We ran vdW-DF on hexagonal RuLi (P$\bar{6}$m2, no. 187) and found that its volume per atom is 14.1 Å³/atom. When tetragonal Zn$_{2}$NiCo (P4/mmm, no. 123) is calculated with vdW-DF-cx, the volume per atom is 11.5 Å³/atom.